[DFT-r2SCAN] SrPd2Ge2 in No. 139: density of states within about 0.4 eV of the Fermi level = 0.516 states/eV per atom
[MS2] Pt2Mo-type VNi2 in Immm, Pt substituting for Ni, 25% Pt: density of states within about 0.4 eV of the Fermi level = 0.773 states/eV per atom
[DFT-PBE] Hf3TiC4 in No. 65, neutral vacancy on the Hf sublattice (site 1 of 2), supercell size: 32 atoms: density of states within about 0.4 eV of the Fermi level = 0.276 states/eV per atom
[DFT-PBEsol] MgZnSe2 in No. 123, substitutional Te on the Se site (next to 4 Mg and 2 Zn), 1/16 substitution: density of states within about 0.4 eV of the Fermi level = 0.126 states/eV per atom